When Ti4FePt5 (P4/mmm) is calculated with r²SCAN, the states at Fermi level with spin-orbit coupling is 0.82 per eV per atom and the cohesive energy with spin-orbit coupling is 5.70 eV/atom.
We ran r2SCAN+rVV10 on Pu2CaSrTe4 (P2/m) and found that its states at Fermi level with spin-orbit coupling is 0.63 per eV per atom.